Calculated properties

Crystal  System  Method  Remark  net per-cycle Ru growth at 100 °C [atoms/nm²]  net per-cycle Ru growth at 200 °C [atoms/nm²]  net per-cycle Ru growth at 300 °C [atoms/nm²]  net per-cycle Ru growth at 400 °C [atoms/nm²]
thermal ALD of ruthenium on (0001)-oriented ruthenium by sequential exposure to Ru(dmpd)2 and CH3OH  doses: 10 Pa for 2 s then 100 Pa for 10 s, with 5 s purges, dmpd: 2,4-dimethylpentadienyl  a mean-field microkinetic model on optB88-vdW//rev-vdW-DF2 (worse than guessing on published processes)  this model missed its lab check; the model has no sink for the precursor's carbon, so any that stays limits growth; no growth of Ru, with solid C favoured; that may be false, as this functional puts deposition too far uphill  0.00  0.00  0.00  0.0053